[WC] LaAl2Si2 in P-3m1, on the lattice of MgAl2Si2: theoretical band gap = 0.00 eV